First-principles data

According to r2SCANh, K$_{16}$N$_{15}$ClO$_{16}$F$_{32}$ (space group Cm) has a formation energy of -1.4 eV/atom.
According to rev-vdW-DF2, Bi$_2$TeS$_2$ (space group R$\bar{3}$m) has a formation energy of -0.3 eV/atom.